First-principles data

When niobium diselenide (NbSe₂) [P6₃/mmc] is calculated with optB88-vdW, the D(E) averaged from about 0.4 eV below to about 0.4 eV above EF is 0.637 states/eV per atom.

When Cd replacing Al in MgTi₂Ir₂Co₂Al [P4̄m2] (1 in 4) is calculated with N12, the D(E) averaged from about 0.4 eV below to about 0.4 eV above EF is 0.474 states/eV per atom, the near-EF spin polarization is 34.28 %, the cell spin magnetic moment is 2.999 μ_B and the largest single-site spin moment (m_max) is 0.495 μ_B.

We ran rVV10 on Pt₂NiPdS₈ [P1̄] and found that its D(E) averaged from about 0.4 eV below to about 0.4 eV above EF is 0.322 states/eV per atom, its VRH shear modulus G is 33.36 GPa, its Hill Young's modulus EH is 83.46 GPa, its highest phonon frequency at q = 0 for the cell used in the calculation is 335.5 1/cm, its E_mix (ref. PtNiS₄ and PtPdS₄, both C2/m) is 1.998 meV atom⁻¹ and its Poisson's ratio (Voigt–Reuss–Hill average) is 0.251.

We ran DFT (LDA) on Ba₈Pt₃S [R3̄m] and found that its D(E) averaged from about 0.4 eV below to about 0.4 eV above EF is 0.736 states/eV per atom.

We ran DFT-HSE06 on a neutral vacant Al site in Sr₃Ga₃Al₂ [P2₁/m] (32-atom cell) and found that its D(E) averaged from about 0.4 eV below to about 0.4 eV above EF is 0.355 states/eV per atom.

When Hf replacing Ba in BaCaAu₂ [P4/mmm] (1 in 8) is calculated with DFT-r2SCAN, the D(E) averaged from about 0.4 eV below to about 0.4 eV above EF is 0.606 states/eV per atom.

We ran DFT-HSE06 on Ca3ZnN [Pm-3m] and found that its D(E) averaged from about 0.4 eV below to about 0.4 eV above EF is 0.417 states/eV per atom.

We ran DFT-r2SCAN on a neutral vacant Ga site in FeCoGa₂ [P4/mmm] (32-atom cell) and found that its D(E) averaged from about 0.4 eV below to about 0.4 eV above EF is 0.638 states/eV per atom, its near-EF spin polarization is -44.18 % and its largest single-site spin moment (m_max) is 2.798 μ_B.

When Sr replacing Hf in Co₂HfSi₂ [I4/mmm] (1 in 5) is calculated with r²SCAN+SOC, the D(E) averaged from about 0.4 eV below to about 0.4 eV above EF is 0.484 states/eV per atom.

When a neutral Zn vacancy in SrMg5Zn2 [Immm] (24-atom cell) is calculated with AM05, the D(E) averaged from about 0.4 eV below to about 0.4 eV above EF is 0.494 states/eV per atom.

When Ge replacing Si in Pd₄Si [Fdd2] (12.5% Ge) is calculated with DFT-r2SCAN (remark: doubtful: the cells may differ in a second way, such as a distortion that only some of them made, so their differences needn't come from the stated change), the D(E) averaged from about 0.4 eV below to about 0.4 eV above EF is 0.433 states/eV per atom.

When FrGaP [Immm] is calculated with BEEF-vdW, the D(E) averaged from about 0.4 eV below to about 0.4 eV above EF is 0.211 states/eV per atom.

We ran r²SCAN-L on Ti₃PdPt₂Ge₂Si [Amm2] (remark: doubtful: the average over energy may be far from the value at the Fermi level itself, and can even change the other way) and found that its D(E) averaged from about 0.4 eV below to about 0.4 eV above EF is 0.656 states/eV per atom.

We ran DFT-r2SCAN on a neutral Sc-on-Ir antisite in Sc₂IrO₆ [P4₂/mnm] (36-atom cell) (remark: doubtful: the average over energy may be far from the value at the Fermi level itself, and can even change the other way) and found that its D(E) averaged from about 0.4 eV below to about 0.4 eV above EF is 0.489 states/eV per atom.

We ran SCAN+rVV10 on Cs₂RuCl₅Br [I4mm] and found that its D(E) averaged from about 0.4 eV below to about 0.4 eV above EF is 0.348 states/eV per atom, its near-EF spin polarization is -99.73 % and its largest single-site spin moment (m_max) is 1.471 μ_B.

When Bi replacing Se in Ge₂SSe [P3m1] (1 in 9) is calculated with DFT-HSE06, the D(E) averaged from about 0.4 eV below to about 0.4 eV above EF is 0.097 states/eV per atom.

We ran DFT-r2SCAN on a neutral vacant Ni site (site 2 of 3) in Sr₂Ni₄SnSb₃ [P4̄m2] (30-atom cell) and found that its D(E) averaged from about 0.4 eV below to about 0.4 eV above EF is 0.560 states/eV per atom.

We ran rMS-RPBEl on a neutral Ni-on-Pt antisite in CrPtPdNi [F222] (32-atom cell) (remark: doubtful) and found that its D(E) averaged from about 0.4 eV below to about 0.4 eV above EF is 0.966 states/eV per atom, its cell spin magnetic moment is 0.001 μ_B and its largest single-site spin moment (m_max) is 2.868 μ_B.

When Ag replacing Cu (site 2 of 2) in Cu₃Zn [I4/mmm] (1 in 24) is calculated with DFT-HSE06, the D(E) averaged from about 0.4 eV below to about 0.4 eV above EF is 0.217 states/eV per atom.

We ran DFT-PBEsol on Mg₆RhAg [C2/m] and found that its D(E) averaged from about 0.4 eV below to about 0.4 eV above EF is 0.341 states/eV per atom.

When a neutral Cd-on-Te antisite (next to 4 Cd and 2 Sn) in CdSn₄Te₅ [I4/mmm] (50-atom cell) is calculated with WC, the D(E) averaged from about 0.4 eV below to about 0.4 eV above EF is 0.200 states/eV per atom.

We ran DFT-HSE06 on Zn replacing Ni in Mg₄NiCu₂ [R3̄m] (1 in 4) and found that its D(E) averaged from about 0.4 eV below to about 0.4 eV above EF is 0.295 states/eV per atom.

When Bi substituting for Sn in VSnPt2Se8 [P2/m] (1 in 4) is calculated with rVV10 (remark: doubtful: the cells may differ in a second way, such as a distortion that only some of them made, so their differences needn't come from the stated change), the D(E) averaged from about 0.4 eV below to about 0.4 eV above EF is 0.399 states/eV per atom, the near-EF spin polarization is 37.34 %, the cell spin magnetic moment is 4.537 μ_B and the largest single-site spin moment (m_max) is 1.269 μ_B.

When Ba replacing Y in alpha-yttrium dicarbide (1 in 8) is calculated with BEEF-vdW, the D(E) averaged from about 0.4 eV below to about 0.4 eV above EF is 0.271 states/eV per atom.